Calculated properties

According to DFT-LDA, In2TeSe [R3m] (remark: doubtful) has a G_VRH of 14.19 GPa, a Hill Young's modulus EH of 36.40 GPa, a C11 of 63.69 GPa, a C12 of 20.62 GPa, a C13 of 15.80 GPa and a C33 of 33.31 GPa. At the MACE-MPA-0 (machine-learned potential) level, ordered Sn0.25Si0.75O2 [Immm, No. 71] shows a cell volume per atom of 9.2 Å^3/atom. At the GGA-PBE level, ordered In0.2Ga0.4Al0.4As [Cm, No. 8] (-1% uniaxial strain along [010]) shows a calculated electronic band gap of 0.52 eV. At the GGA-PBE level, Ba2SrZr3O9 [P-3m1, No. 164] shows a cell volume per atom of 15.0 Å^3/atom. According to RPBE, ordered Ba0.5Ca0.5AuSi [Pmm2, No. 25] has a cell volume per atom of 26.0 Å^3/atom. According to PET-OMat-S (machine-learned potential), Pb3SnTi2O9 [Pmm2, No. 25] (+2.4% biaxial strain in the (010) plane) has a total energy per atom referenced to zero strain of 5.155 meV per atom and an average in-plane stress (σxx + σyy)/2 (tensile > 0) of 2.238 GPa. At the GGA-PBEsol level, CaHfO2S [P4/mmm] shows a formation energy of -2.68 eV per atom. At the GGA-PBE level, Fe2MnNi [P2/m, No. 10] (on the lattice of Fe2PtNi) shows a density of states within about 0.2 eV of the Fermi energy of 1.144 states/eV per atom, an average Fermi velocity of 2.138 10⁵ m/s, a spin polarization near EF of -53.55 %, a maximum local spin moment of 3.242 Bohr magnetons, a directionally averaged bare plasma frequency of 4.695 eV and an orientationally averaged ρλ figure of merit of 9.930 10⁻¹⁶ Ω m². According to r²SCAN, ZrS2 (zirconium disulfide) [Pca21, No. 29] has a me* of 1.03 m_e. According to SevenNet-0 (machine-learned potential), Na2Li2TeSe [R3m] (remark: without LO-TO splitting) has a highest-frequency Γ mode without LO–TO splitting of 248 1/cm. At the rSCAN level, IrCo [P63/mmc] (remark: not the ground state) shows a maximum local spin moment of 2.177 Bohr magnetons. At the GGA-PBEsol level, Cd4SnSiO8 [I-4] (+1.5% uniaxial strain along [001], other dimensions held) shows a calculated electronic band gap of 1.00 eV.